Simulation summary

formula, space group, theory, result
InGa2NAs2, #44, GGA-PBEsol, highest zone-centre vibration of the computed cell 585.9 cm⁻¹
La3CuNi, Cmcm, MACE-MPA-0 (machine-learned potential), highest zone-centre vibration of the computed cell 108.6 cm⁻¹
TaLu2KO6, #12, r²SCAN, highest zone-centre vibration of the computed cell 818.0 cm⁻¹
LaRbKCsI6, #146, r²SCAN, highest zone-centre vibration of the computed cell 131.3 cm⁻¹; energy of mixing from CsRb2LaI6 and CsK2LaI6 in the R3 structure -1.240 meV/atom